Task: estimate the PET-MAD-S 1.6 (machine-learned potential) result for ordered RuGe0.5Si0.5 in P21 (remark: without LO-TO splitting).
Answer: highest-frequency Γ mode without LO–TO splitting 395 cm^-1

Q: What does DFT-r2SCAN give for a bromine-on-selenium substitution (BrSe) in chalcopyrite CuInSe2 (1 in 16)?
A: The a-axis length is 5.836 Å, the unit cell dimension c is 11.78 Å, the avg. dopant–NN distance (4 neighbors) is 2.826 Å and the relative variation of the volume per atom is 2.036 %.

Task: estimate the DFT (LDA) result for a ruthenium-on-rhodium substitution (RuRh) (next to 6 Co and 6 Rh) in Co3Rh2 in P-6m2 (25% Ru).
Answer: DOS within ~0.4 eV of EF 1.269 states/eV per atom, spin polarization around the Fermi energy -6.29 %, net spin magnetization integrated over the cell 8.618 μB and largest local magnetic moment (spin contribution) 1.602 μB

Q: What does DFT-PBEsol give for the IrNi5 (100) surface in C2/m (15.0 Å film)?
A: The DOS within ~0.2 eV of EF is 1.683 states/eV per atom, the spin polarization around the Fermi energy is -32.88 % and the largest local magnetic moment (spin contribution) is 0.699 μB.